Relaxed structures from a DFT study of an adlayer of CN on Al/Cu-terminated θ-CuAl2(101)

They can include metastable forms and reference structures, such as a clean host or a free molecule. Learned potentials proposed many of the starting structures, and made any amorphous part.

A slab (Al48C13Cu24N13), relaxed in rev-vdW-DF2 with the first 30 atoms held:
98
Lattice="12.0884 0 0 -3.0221 11.6434 0 0 0 22.5" pbc="T T F"
Al 3.979 2.763 6
Al 10.023 2.763 6
Al 0.957 6.644 6
Al 7.001 6.644 6
Al -2.065 10.525 6
Al 3.979 10.525 6
Cu 0 1.254 6.348
Cu 6.044 1.254 6.348
Cu 3.022 5.135 6.348
Cu 9.066 5.135 6.348
Cu 0 9.016 6.348
Cu 6.044 9.016 6.348
Al 0.957 3.626 6.696
Al 7.001 3.626 6.696
Al 3.979 7.507 6.696
Al 10.023 7.507 6.696
Al 0.957 11.388 6.696
Al 7.001 11.388 6.696
Al 2.065 1.235 7.896
Al 8.11 1.235 7.896
Al -0.957 5.116 7.896
Al 5.088 5.116 7.896
Al 2.065 8.997 7.896
Al 8.11 8.997 7.896
Cu 3.022 3.607 8.244
Cu 9.066 3.607 8.244
Cu 0 7.488 8.244
Cu 6.044 7.488 8.244
Cu 3.022 11.369 8.244
Cu 9.066 11.369 8.244
Al 5.075 2.134 8.508
Al 2.03 5.944 8.501
Al -1.005 9.826 8.514
Al 11.118 2.112 8.566
Al 8.166 5.999 8.589
Al 5.14 9.876 8.587
Al 4.007 7.402 9.623
Al 0.972 3.545 9.785
Al 0.942 11.26 9.768
Al 7.004 3.617 9.937
Al 10.119 7.437 9.933
Al 7.104 11.358 9.852
Cu 0.038 5.912 10.107
Cu 6.079 5.911 10.091
Cu 3.046 9.727 10.118
Cu 9.083 9.751 10.139
Cu 2.97 2.038 10.182
Cu 9.043 2.107 10.153
Al 4.193 4.308 10.428
Al 7.322 0.267 10.481
Al 0.981 0.427 10.531
Al 0.964 8.278 10.471
Al 9.985 4.527 10.603
Al 6.881 8.319 10.577
Al 5.089 1.795 11.304
Al 2.229 5.874 11.331
Al 11.23 2.113 11.478
Al 7.955 5.933 11.716
Al -0.884 9.762 11.676
Cu 3.24 7.995 11.914
Cu 3.047 0.458 12.017
Cu 0.152 4.326 11.977
Cu 9.003 8.163 11.997
Cu 9.373 0.609 12.078
Cu 7.286 2.199 12.088
C 3.459 10.027 12.119
Al 5.596 9.883 12.318
Al 2.069 2.8 12.504
N 2.704 10.426 13.003
C 6.64 6.159 13.284
Al 9.217 2.802 13.39
C 8.503 9.234 13.442
C -0.241 5.723 13.641
Al -1.788 6.956 13.579
C -0.698 9.119 13.629
C 3.398 0.122 13.835
C 6.605 1.757 13.784
C 3.182 3.942 13.75
N 1.145 1.848 13.94
N 5.73 6.54 13.928
Al 3.834 6.75 13.897
N 0.505 4.888 14.021
Al 10.627 0.119 14.095
C 0.253 1.151 14.237
C 9.157 4.57 14.335
N 3.537 4.92 14.291
N 5.46 9.915 14.307
N 8.259 10.026 14.285
N -0.84 8.379 14.545
N 6.259 1.094 14.702
N 9.317 5.689 14.671
Al 2.63 10.905 14.812
N 0.812 11.468 14.895
C 4.619 10.359 15.004
C 9.396 1.774 15.174
N 2.951 7.818 15.226
C 2.526 8.892 15.439
N 9.811 0.83 15.757

A slab (Al48C13Cu24N13), relaxed in rev-vdW-DF2 with the first 30 atoms held:
98
Lattice="12.0884 0 0 -3.0221 11.6434 0 0 0 22.5" pbc="T T F"
Al 3.979 2.763 6
Al 10.023 2.763 6
Al 0.957 6.644 6
Al 7.001 6.644 6
Al -2.065 10.525 6
Al 3.979 10.525 6
Cu 0 1.254 6.348
Cu 6.044 1.254 6.348
Cu 3.022 5.135 6.348
Cu 9.066 5.135 6.348
Cu 0 9.016 6.348
Cu 6.044 9.016 6.348
Al 0.957 3.626 6.696
Al 7.001 3.626 6.696
Al 3.979 7.507 6.696
Al 10.023 7.507 6.696
Al 0.957 11.388 6.696
Al 7.001 11.388 6.696
Al 2.065 1.235 7.896
Al 8.11 1.235 7.896
Al -0.957 5.116 7.896
Al 5.088 5.116 7.896
Al 2.065 8.997 7.896
Al 8.11 8.997 7.896
Cu 3.022 3.607 8.244
Cu 9.066 3.607 8.244
Cu 0 7.488 8.244
Cu 6.044 7.488 8.244
Cu 3.022 11.369 8.244
Cu 9.066 11.369 8.244
Al 5.09 2.085 8.542
Al 8.019 5.937 8.53
Al 11.162 2.136 8.559
Al 1.968 5.945 8.599
Al -0.942 9.885 8.589
Al 5.145 9.891 8.616
Al 9.977 7.413 9.659
Al 3.929 7.467 9.688
Al 1.048 11.28 9.835
Al 7.1 11.39 9.806
Al 0.988 3.579 9.939
Al 7.017 3.596 9.865
Cu 3.035 2.009 10.128
Cu 9.1 2.063 10.12
Cu -0.178 5.843 10.127
Cu 5.95 5.965 10.136
Cu 3.132 9.812 10.197
Cu 9.11 9.841 10.208
Al 7.037 8.275 10.35
Al 0.954 8.268 10.409
Al 7.159 0.546 10.497
Al 3.822 4.506 10.53
Al 1.07 0.517 10.617
Al 9.784 4.532 10.637
Al 5.142 2.052 11.416
Al 11.188 2.199 11.443
Al 1.655 5.889 11.65
Al -0.872 9.732 11.628
Al 5.234 9.826 11.63
Al 7.821 5.929 11.776
Cu 9.238 8.085 11.871
Cu 3.232 0.32 12.041
Cu 5.745 4.395 11.991
Cu 2.809 8.119 12.024
Cu 9.289 0.413 12.059
Cu -0.471 4.559 12.399
Al 7.866 10.21 12.437
Al 2.363 10.779 12.389
C -1.107 8.161 13.03
N 4.849 8.482 13.004
Al 3.843 5.434 13.176
C 4.508 7.352 13.167
C 6.992 4.239 13.326
C 7.8 7.35 13.344
N 2.885 3.767 13.534
N 7.809 8.538 13.525
C 9.485 1.41 13.643
C 2.132 2.887 13.695
C 1.915 9.245 13.659
C 6.318 0.204 13.771
N -0.703 7.364 13.809
C 3.245 0.388 13.91
C 8.843 11.212 13.882
N 7.969 4.205 13.992
Al 9.826 4.026 14.069
N 9.838 2.19 14.463
N 0.22 0.353 14.63
N 6.684 0.92 14.621
Al 0 5.795 14.669
N 1.619 8.837 14.719
N 3.078 5.937 14.947
Al 1.517 1.585 15.035
N 3.047 0.523 15.081
C 1.932 6.164 15.055
C 10.082 5.268 15.674
C 0.515 3.997 15.822
N 0.861 2.922 16.16
N -1.371 6.107 16.206

A slab (Al48C13Cu24N13), relaxed in rev-vdW-DF2 with the first 30 atoms held:
98
Lattice="12.0884 0 0 -3.0221 11.6434 0 0 0 22.5" pbc="T T F"
Al 3.979 2.763 6
Al 10.023 2.763 6
Al 0.957 6.644 6
Al 7.001 6.644 6
Al -2.065 10.525 6
Al 3.979 10.525 6
Cu 0 1.254 6.348
Cu 6.044 1.254 6.348
Cu 3.022 5.135 6.348
Cu 9.066 5.135 6.348
Cu 0 9.016 6.348
Cu 6.044 9.016 6.348
Al 0.957 3.626 6.696
Al 7.001 3.626 6.696
Al 3.979 7.507 6.696
Al 10.023 7.507 6.696
Al 0.957 11.388 6.696
Al 7.001 11.388 6.696
Al 2.065 1.235 7.896
Al 8.11 1.235 7.896
Al -0.957 5.116 7.896
Al 5.088 5.116 7.896
Al 2.065 8.997 7.896
Al 8.11 8.997 7.896
Cu 3.022 3.607 8.244
Cu 9.066 3.607 8.244
Cu 0 7.488 8.244
Cu 6.044 7.488 8.244
Cu 3.022 11.369 8.244
Cu 9.066 11.369 8.244
Al 11.181 2.15 8.53
Al 8.086 5.995 8.541
Al 5.06 2.063 8.569
Al 1.997 5.937 8.609
Al -0.952 9.874 8.579
Al 5.123 9.88 8.59
Al 6.998 3.608 9.746
Al 9.993 7.447 9.836
Al 3.917 7.459 9.754
Al 1.032 11.278 9.843
Al 7.079 11.372 9.784
Al 0.997 3.574 9.971
Cu 9.081 2.056 10.071
Cu -0.13 5.883 10.113
Cu 5.944 5.986 10.092
Cu 3.086 2.048 10.224
Cu 3.127 9.817 10.187
Cu 9.13 9.856 10.218
Al 0.947 8.274 10.412
Al 6.997 8.366 10.378
Al 7.077 0.608 10.46
Al 9.948 4.412 10.527
Al 1.139 0.524 10.572
Al 3.889 4.46 10.603
Al 11.198 2.101 11.373
Al 8.005 6.008 11.433
Al 5.156 2.078 11.629
Al -0.88 9.757 11.644
Al 5.211 9.884 11.632
Al 1.715 5.882 11.654
Cu 9.179 0.464 11.953
Cu 5.915 4.602 11.956
Cu 8.969 8.187 12.049
Cu 3.314 0.329 12.098
Cu 2.821 8.17 12.055
Cu -0.382 4.482 12.266
Al 7.957 10.563 12.394
Al 2.433 10.775 12.43
C 6.389 2.909 13.038
N 5.008 8.557 13.044
C -1.067 8.299 13.058
Al 9.18 4.115 13.323
Al 3.814 5.67 13.283
C 4.672 7.456 13.324
N 7.28 3.632 13.395
C -0.026 0.193 13.472
C 9.346 1.52 13.487
C 1.926 9.068 13.613
N -0.852 7.359 13.736
C 8.116 8.753 13.67
C 3.448 11.533 13.941
C 3.217 0.3 13.968
N 0.452 1 14.181
N 9.594 2.443 14.187
N 3.92 4.003 14.315
N 7.497 9.567 14.27
C 3.114 3.174 14.492
Al -0.428 5.653 14.535
N 2.596 6.181 14.746
N 1.448 9.086 14.685
N 6.924 0.356 14.911
C 9.364 5.324 14.933
C 1.451 6.186 14.981
N 3.002 0.406 15.138
Al 1.794 1.845 15.101
C 0.123 3.964 15.705
N 10.022 5.898 15.726
N 0.736 3.035 16.093

A slab (Al48C13Cu24N13), relaxed in rev-vdW-DF2 with the first 30 atoms held:
98
Lattice="12.0884 0 0 -3.0221 11.6434 0 0 0 22.5" pbc="T T F"
Al 3.979 2.763 6
Al 10.023 2.763 6
Al 0.957 6.644 6
Al 7.001 6.644 6
Al -2.065 10.525 6
Al 3.979 10.525 6
Cu 0 1.254 6.348
Cu 6.044 1.254 6.348
Cu 3.022 5.135 6.348
Cu 9.066 5.135 6.348
Cu 0 9.016 6.348
Cu 6.044 9.016 6.348
Al 0.957 3.626 6.696
Al 7.001 3.626 6.696
Al 3.979 7.507 6.696
Al 10.023 7.507 6.696
Al 0.957 11.388 6.696
Al 7.001 11.388 6.696
Al 2.065 1.235 7.896
Al 8.11 1.235 7.896
Al -0.957 5.116 7.896
Al 5.088 5.116 7.896
Al 2.065 8.997 7.896
Al 8.11 8.997 7.896
Cu 3.022 3.607 8.244
Cu 9.066 3.607 8.244
Cu 0 7.488 8.244
Cu 6.044 7.488 8.244
Cu 3.022 11.369 8.244
Cu 9.066 11.369 8.244
Al 5.035 2.107 8.439
Al 11.13 2.101 8.537
Al 2 5.976 8.543
Al -1.036 9.835 8.532
Al 8.091 5.994 8.588
Al 5.145 9.859 8.63
Al 6.983 3.505 9.666
Al 4.028 7.338 9.686
Al 0.981 3.626 9.751
Al 10.043 7.556 9.836
Al 0.927 11.283 9.758
Al 7.09 11.313 9.878
Cu 3.017 2.061 10.08
Cu 3.055 9.727 10.107
Cu 9.094 2.083 10.163
Cu 6.078 5.829 10.229
Cu -0.041 5.978 10.166
Cu 9.075 9.79 10.329
Al 1.06 0.503 10.441
Al 9.978 4.46 10.435
Al 1.009 8.262 10.426
Al 7.301 0.329 10.548
Al 4.049 4.343 10.596
Al 6.918 8.294 10.583
Al 5.178 1.79 11.195
Al 11.332 2.172 11.41
Al 2.036 5.855 11.586
Al -0.802 9.875 11.552
Cu 3.159 8.031 11.927
Cu 3.077 0.575 11.99
Cu 6.231 3.863 12.011
Cu -0.005 4.404 11.986
Al 7.839 6.051 11.98
Cu 10.261 6.284 11.982
Cu 9.382 0.591 12.091
C 3.339 10.031 12.124
Al 5.519 9.837 12.295
Al 8.58 3.06 12.588
Al 8.45 10.939 12.557
N 2.669 10.687 12.917
C 6.201 2.533 13.437
C -0.562 9.119 13.397
C 6.515 6.481 13.528
C 3.371 0.489 13.854
C 0.244 0.644 13.87
C 9.316 1.38 13.854
C 8.407 9.362 13.879
Al 3.646 7.008 14.041
Al 0.649 3.537 14.095
N 5.524 6.762 14.104
N 6.184 1.624 14.201
N 8.586 4.183 14.151
N -0.726 8.329 14.251
N 5.42 10.075 14.283
N 0.572 1.658 14.375
Al 9.983 6.912 14.352
N 8.703 8.385 14.46
C 8.782 5.26 14.595
Al 2.71 11.396 14.639
C 2.422 4.36 14.673
N 3.114 5.304 14.716
N 3.917 0.285 14.884
C 4.65 10.759 14.853
N 9.475 1.596 15
N 2.866 8.27 15.246
N -0.27 4.618 15.39
C -0.874 5.625 15.398
C 2.528 9.386 15.401

A slab (Al48C14Cu24N14), relaxed in rev-vdW-DF2 with the first 30 atoms held:
100
Lattice="12.0884 0 0 -3.0221 11.6434 0 0 0 22.5" pbc="T T F"
Al 3.979 2.763 6
Al 10.023 2.763 6
Al 0.957 6.644 6
Al 7.001 6.644 6
Al -2.065 10.525 6
Al 3.979 10.525 6
Cu 0 1.254 6.348
Cu 6.044 1.254 6.348
Cu 3.022 5.135 6.348
Cu 9.066 5.135 6.348
Cu 0 9.016 6.348
Cu 6.044 9.016 6.348
Al 0.957 3.626 6.696
Al 7.001 3.626 6.696
Al 3.979 7.507 6.696
Al 10.023 7.507 6.696
Al 0.957 11.388 6.696
Al 7.001 11.388 6.696
Al 2.065 1.235 7.896
Al 8.11 1.235 7.896
Al -0.957 5.116 7.896
Al 5.088 5.116 7.896
Al 2.065 8.997 7.896
Al 8.11 8.997 7.896
Cu 3.022 3.607 8.244
Cu 9.066 3.607 8.244
Cu 0 7.488 8.244
Cu 6.044 7.488 8.244
Cu 3.022 11.369 8.244
Cu 9.066 11.369 8.244
Al 2.038 5.957 8.547
Al 8.083 5.958 8.547
Al -0.968 9.876 8.515
Al 5.077 9.876 8.515
Al 5.081 2.123 8.595
Al 11.124 2.122 8.594
Al 4.004 7.434 9.707
Al 10.048 7.433 9.709
Al 1.016 3.575 9.833
Al 7.061 3.578 9.832
Al 0.935 11.363 9.828
Al 6.979 11.362 9.829
Cu 2.982 9.809 10.11
Cu 9.026 9.81 10.11
Cu 0.032 5.937 10.19
Cu 6.077 5.939 10.192
Cu 3.061 2.103 10.343
Cu 9.104 2.103 10.341
Al 0.936 0.558 10.397
Al 6.981 0.557 10.396
Al 3.938 4.542 10.481
Al 9.981 4.541 10.481
Al 1.036 8.229 10.548
Al 7.079 8.231 10.548
Al -0.965 9.743 11.397
Al 5.079 9.744 11.399
Al 5.148 1.996 11.712
Al 11.187 1.994 11.711
Al 2.015 5.915 11.85
Al 8.062 5.918 11.852
Cu 3.167 8.18 11.936
Cu 9.21 8.184 11.937
Cu -0.026 4.29 12.001
Cu 6.024 4.292 12.002
Cu 2.774 0.451 12.094
Cu 8.817 0.455 12.095
Al 2.202 3.024 12.716
Al 8.236 3.015 12.724
N 5.02 0.726 13.187
N 11.065 0.727 13.188
N 3.621 4.009 13.609
N 9.657 4.003 13.61
C 10.682 4.647 13.586
C 4.646 4.653 13.589
C 5.136 11.213 13.648
C -0.906 11.213 13.651
C 2.116 11.314 13.688
C 8.163 11.315 13.69
C 1.644 5.574 13.851
C 7.696 5.582 13.856
N 0.064 7.867 14.026
N 6.11 7.871 14.03
Al 2.838 9.442 14.042
Al 8.886 9.444 14.045
C 0.959 8.617 14.138
C 7.006 8.621 14.141
N -1.563 10.497 14.32
N 4.478 10.496 14.317
C 1.306 2.439 14.372
C 7.345 2.435 14.384
Al -0.633 6.2 14.601
Al 5.418 6.204 14.607
N 1.111 5.573 14.921
N 7.163 5.581 14.925
N 0.715 2.19 15.347
C 3.475 7.969 15.345
C 9.521 7.971 15.348
N 6.754 2.185 15.359
N 4.101 7.031 15.693
N 10.144 7.03 15.693

A slab (Al48C14Cu24N14), relaxed in rev-vdW-DF2 with the first 30 atoms held:
100
Lattice="12.0884 0 0 -3.0221 11.6434 0 0 0 22.5" pbc="T T F"
Al 3.979 2.763 6
Al 10.023 2.763 6
Al 0.957 6.644 6
Al 7.001 6.644 6
Al -2.065 10.525 6
Al 3.979 10.525 6
Cu 0 1.254 6.348
Cu 6.044 1.254 6.348
Cu 3.022 5.135 6.348
Cu 9.066 5.135 6.348
Cu 0 9.016 6.348
Cu 6.044 9.016 6.348
Al 0.957 3.626 6.696
Al 7.001 3.626 6.696
Al 3.979 7.507 6.696
Al 10.023 7.507 6.696
Al 0.957 11.388 6.696
Al 7.001 11.388 6.696
Al 2.065 1.235 7.896
Al 8.11 1.235 7.896
Al -0.957 5.116 7.896
Al 5.088 5.116 7.896
Al 2.065 8.997 7.896
Al 8.11 8.997 7.896
Cu 3.022 3.607 8.244
Cu 9.066 3.607 8.244
Cu 0 7.488 8.244
Cu 6.044 7.488 8.244
Cu 3.022 11.369 8.244
Cu 9.066 11.369 8.244
Al -0.997 9.854 8.496
Al 5.09 9.881 8.541
Al 5.111 2.143 8.564
Al 11.202 2.196 8.612
Al 1.961 5.91 8.589
Al 8.048 5.95 8.565
Al 10.027 7.425 9.669
Al 3.975 7.458 9.663
Al 0.926 11.302 9.764
Al 6.976 11.392 9.8
Al 7.021 3.622 9.899
Cu 8.987 9.831 10.107
Cu 3.028 9.895 10.147
Cu 3.099 2.019 10.182
Cu 9.102 2.083 10.219
Al 1.071 3.576 10.206
Cu 5.999 5.9 10.225
Al 0.929 0.582 10.374
Al 6.894 0.73 10.413
Al 3.831 4.509 10.426
Cu -0.009 5.973 10.375
Al 9.971 4.461 10.517
Al 1.144 8.271 10.521
Al 7.025 8.283 10.546
Al -0.997 9.688 11.356
Al 5.12 9.924 11.452
Al 11.131 1.997 11.691
Al 8.067 5.998 11.675
Al 2.15 6.051 11.794
Al 4.96 2.022 11.854
Cu 9.222 8.18 11.89
Cu 3.331 8.266 11.938
Cu 2.818 0.371 11.959
Cu 8.739 0.754 12.172
Cu -0.134 4.357 12.26
Cu 5.431 4.75 12.372
Al -1.137 6.833 12.95
N 11.253 0.689 13.129
C 7.476 4.788 13.195
N 5.203 0.785 13.359
C 4.284 3.646 13.4
Al 4.81 6.94 13.405
C 5.301 11.13 13.465
C -0.742 11.263 13.618
C 8.357 11.277 13.631
C 10.897 3.888 13.728
N 0.269 7.974 13.668
C 1.776 5.666 13.76
N 3.3 3.173 13.875
N 7.531 3.801 13.854
C 2.323 11.376 13.858
N 6.363 7.906 13.993
C 1.198 8.61 13.997
Al 1.44 3.343 14.118
Al 9.144 9.443 14.07
Al 3.026 9.489 14.139
Al 8.55 2.253 14.227
C 7.334 8.533 14.173
N 4.711 10.45 14.242
N -1.348 10.53 14.318
N 10.14 3.253 14.382
N 1.632 5.161 14.824
N 10.301 6.691 14.906
C 9.846 7.77 15.039
C 3.654 7.963 15.312
N 4.18 6.911 15.375
C 0.848 2.095 15.472
C 7.87 1.486 15.872
N 0.46 1.3 16.228
N 7.358 0.922 16.753

A slab (Al48C14Cu24N14), relaxed in rev-vdW-DF2 with the first 30 atoms held:
100
Lattice="12.0884 0 0 -3.0221 11.6434 0 0 0 22.5" pbc="T T F"
Al 3.979 2.763 6
Al 10.023 2.763 6
Al 0.957 6.644 6
Al 7.001 6.644 6
Al -2.065 10.525 6
Al 3.979 10.525 6
Cu 0 1.254 6.348
Cu 6.044 1.254 6.348
Cu 3.022 5.135 6.348
Cu 9.066 5.135 6.348
Cu 0 9.016 6.348
Cu 6.044 9.016 6.348
Al 0.957 3.626 6.696
Al 7.001 3.626 6.696
Al 3.979 7.507 6.696
Al 10.023 7.507 6.696
Al 0.957 11.388 6.696
Al 7.001 11.388 6.696
Al 2.065 1.235 7.896
Al 8.11 1.235 7.896
Al -0.957 5.116 7.896
Al 5.088 5.116 7.896
Al 2.065 8.997 7.896
Al 8.11 8.997 7.896
Cu 3.022 3.607 8.244
Cu 9.066 3.607 8.244
Cu 0 7.488 8.244
Cu 6.044 7.488 8.244
Cu 3.022 11.369 8.244
Cu 9.066 11.369 8.244
Al -0.997 9.854 8.496
Al 5.089 9.881 8.541
Al 5.111 2.143 8.564
Al 11.201 2.195 8.612
Al 1.961 5.911 8.589
Al 8.048 5.949 8.565
Al 10.027 7.425 9.668
Al 3.975 7.459 9.663
Al 0.927 11.302 9.764
Al 6.976 11.391 9.8
Al 7.021 3.622 9.901
Cu 8.987 9.831 10.107
Cu 3.028 9.895 10.147
Cu 3.1 2.019 10.182
Cu 9.101 2.082 10.219
Al 1.072 3.575 10.202
Cu 5.998 5.901 10.225
Al 0.929 0.582 10.374
Al 6.893 0.73 10.413
Al 3.83 4.511 10.425
Cu -0.01 5.973 10.375
Al 9.972 4.459 10.517
Al 1.144 8.271 10.522
Al 7.025 8.283 10.545
Al -0.997 9.688 11.355
Al 5.119 9.923 11.454
Al 11.129 1.995 11.691
Al 8.068 5.996 11.673
Al 2.147 6.049 11.797
Al 4.959 2.024 11.854
Cu 9.222 8.179 11.889
Cu 3.329 8.265 11.938
Cu 2.818 0.37 11.959
Cu 8.737 0.754 12.172
Cu -0.13 4.354 12.259
Cu 5.431 4.754 12.371
Al -1.137 6.831 12.947
N 11.253 0.687 13.128
C 7.476 4.789 13.195
N 5.2 0.785 13.358
C 4.285 3.649 13.399
Al 4.806 6.941 13.409
C 5.298 11.131 13.466
C -0.742 11.259 13.616
C 8.357 11.275 13.632
C 10.896 3.886 13.725
N 0.268 7.973 13.666
C 1.776 5.665 13.763
N 3.302 3.175 13.875
N 7.531 3.803 13.855
C 2.32 11.375 13.857
N 6.361 7.904 13.994
C 1.196 8.608 13.998
Al 1.442 3.345 14.119
Al 9.144 9.44 14.069
Al 3.024 9.489 14.14
Al 8.548 2.252 14.226
C 7.333 8.531 14.173
N 4.708 10.451 14.243
N -1.348 10.527 14.316
N 10.138 3.252 14.379
N 1.634 5.162 14.828
N 10.302 6.689 14.903
C 9.846 7.767 15.037
C 3.652 7.965 15.315
N 4.178 6.912 15.379
C 0.85 2.096 15.471
C 7.869 1.486 15.872
N 0.463 1.3 16.228
N 7.352 0.922 16.75

A slab (Al48C14Cu24N14), relaxed in rev-vdW-DF2 with the first 30 atoms held:
100
Lattice="12.0884 0 0 -3.0221 11.6434 0 0 0 22.5" pbc="T T F"
Al 3.979 2.763 6
Al 10.023 2.763 6
Al 0.957 6.644 6
Al 7.001 6.644 6
Al -2.065 10.525 6
Al 3.979 10.525 6
Cu 0 1.254 6.348
Cu 6.044 1.254 6.348
Cu 3.022 5.135 6.348
Cu 9.066 5.135 6.348
Cu 0 9.016 6.348
Cu 6.044 9.016 6.348
Al 0.957 3.626 6.696
Al 7.001 3.626 6.696
Al 3.979 7.507 6.696
Al 10.023 7.507 6.696
Al 0.957 11.388 6.696
Al 7.001 11.388 6.696
Al 2.065 1.235 7.896
Al 8.11 1.235 7.896
Al -0.957 5.116 7.896
Al 5.088 5.116 7.896
Al 2.065 8.997 7.896
Al 8.11 8.997 7.896
Cu 3.022 3.607 8.244
Cu 9.066 3.607 8.244
Cu 0 7.488 8.244
Cu 6.044 7.488 8.244
Cu 3.022 11.369 8.244
Cu 9.066 11.369 8.244
Al 5.034 9.837 8.504
Al -0.97 9.889 8.504
Al 5.029 2.076 8.551
Al 11.205 2.181 8.572
Al 2.046 5.975 8.58
Al 8.109 5.992 8.572
Al 7.001 3.525 9.708
Al 6.976 11.328 9.654
Al 4.055 7.411 9.801
Al 10.056 7.506 9.789
Al 0.946 11.32 9.811
Al 0.999 3.643 10.036
Cu 9.098 2.053 10.106
Cu 9.02 9.883 10.124
Cu 0.053 5.978 10.234
Cu 3.017 9.805 10.169
Cu 3.087 2.122 10.313
Cu 6.12 5.869 10.254
Al 7.107 0.504 10.384
Al 9.96 4.481 10.385
Al 0.914 0.616 10.472
Al 3.965 4.572 10.459
Al 7.098 8.282 10.524
Al 1.117 8.265 10.554
Al -0.964 9.763 11.371
Al 5.125 9.768 11.407
Al 5.274 2.1 11.522
Al 11.133 2.174 11.525
Al 8.3 6.095 11.651
Cu 9.251 0.448 11.899
Al 2.004 6.012 11.879
Cu 2.888 0.43 12.025
Cu 9.16 8.388 12.035
Cu 6.642 4.208 12.073
Cu 3.315 8.188 12.062
Cu -0.506 4.766 12.235
Al 2.677 3.225 12.543
N 5.202 0.996 13.134
Al -1.241 7.056 13.209
C 5.44 11.284 13.385
C 7.377 3.257 13.55
N 4.115 4.089 13.582
C -0.91 11.341 13.592
C 2.29 11.624 13.715
C 10.971 4.065 13.842
C 1.652 5.725 13.829
N 0.184 8.229 13.768
C 4.579 5.122 13.904
Al 4.482 7.123 13.931
C 1.127 8.884 13.995
Al 2.965 9.757 14.021
C 1.65 2.581 14.079
N 4.7 10.707 14.111
N 6.224 7.784 14.17
N 7.979 2.618 14.334
C 7.141 8.492 14.346
Al 8.873 9.589 14.322
N -1.649 10.705 14.253
N 10.509 3.561 14.797
N 1.085 2.168 15.012
N 1.517 5.657 14.991
N 10.236 6.937 15.149
C 7.872 11.265 15.065
C 9.711 7.989 15.24
N 10.337 0.617 15.304
Al 9.411 2.27 15.522
C 3.477 8.517 15.54
N 3.965 7.493 15.857
C 8.811 2.389 17.341
N 8.405 2.434 18.43

A slab (Al48C14Cu24N14), relaxed in rev-vdW-DF2 with the first 30 atoms held:
100
Lattice="12.0884 0 0 -3.0221 11.6434 0 0 0 22.5" pbc="T T F"
Al 3.979 2.763 6
Al 10.023 2.763 6
Al 0.957 6.644 6
Al 7.001 6.644 6
Al -2.065 10.525 6
Al 3.979 10.525 6
Cu 0 1.254 6.348
Cu 6.044 1.254 6.348
Cu 3.022 5.135 6.348
Cu 9.066 5.135 6.348
Cu 0 9.016 6.348
Cu 6.044 9.016 6.348
Al 0.957 3.626 6.696
Al 7.001 3.626 6.696
Al 3.979 7.507 6.696
Al 10.023 7.507 6.696
Al 0.957 11.388 6.696
Al 7.001 11.388 6.696
Al 2.065 1.235 7.896
Al 8.11 1.235 7.896
Al -0.957 5.116 7.896
Al 5.088 5.116 7.896
Al 2.065 8.997 7.896
Al 8.11 8.997 7.896
Cu 3.022 3.607 8.244
Cu 9.066 3.607 8.244
Cu 0 7.488 8.244
Cu 6.044 7.488 8.244
Cu 3.022 11.369 8.244
Cu 9.066 11.369 8.244
Al 5.013 2.083 8.476
Al 11.057 2.064 8.538
Al 2.069 6.013 8.527
Al 5.074 9.803 8.606
Al -0.974 9.866 8.566
Al 8.07 5.975 8.727
Al 6.907 3.52 9.631
Al 0.959 3.564 9.58
Al 10.022 7.504 9.83
Al 7.044 11.303 9.767
Al 1.02 11.357 9.77
Al 4.062 7.335 9.896
Cu 9.082 2.001 10.134
Cu 3.034 2.06 10.12
Cu 3.032 9.732 10.12
Cu -0.076 6.004 10.229
Cu 9.104 9.86 10.165
Cu 6.033 5.866 10.305
Al 1.022 8.322 10.407
Al 6.924 0.467 10.489
Al 0.784 0.701 10.534
Al 4.097 4.299 10.455
Al 10.077 4.38 10.495
Al 7.201 8.349 10.537
Al 2.107 5.746 11.377
Al -0.875 9.848 11.609
Al 4.985 2.084 11.762
Cu 7.37 2.422 11.847
Cu 0.192 4.202 11.793
Al 7.837 4.8 11.823
Cu 2.889 0.544 11.871
Al 10.977 2.111 11.865
C 5.112 7.216 11.868
N 5.914 8.361 11.894
Al 4.795 9.86 11.897
Cu 8.959 0.376 11.963
Cu 3.048 8.044 12.04
Cu 9.414 8.507 12.214
Al -0.721 6.97 12.588
C 8.343 7.213 12.959
N 0.212 10.626 13.131
N 7.817 6.162 13.171
C 6.906 11.183 13.329
N 4.391 2.053 13.571
Al 5.03 6.253 13.663
N 0.74 7.586 13.664
C 1.262 10.55 13.686
N 10.539 2.328 13.845
Al 0.944 3.482 13.92
C 1.72 8.155 14.004
N 7.686 10.623 14.017
N -1.126 5.732 14.084
Al -2.565 10.167 14.062
Al 7.538 2.485 14.183
N 3.422 5.345 14.221
Al 3.035 9.716 14.154
C 0.976 0.516 14.363
C 9.516 2.527 14.394
C 2.559 4.575 14.412
N 1.092 1.675 14.49
C -0.466 4.831 14.456
C 4.08 2.048 14.714
C 6.059 4.858 14.715
C 6.993 0.771 15.045
N 6.676 3.924 15.045
N 5.139 7.62 14.988
C 4.402 8.532 15.032
N 3.621 11.302 15.052
N -1.993 9.392 15.62
C -1.426 8.794 16.465
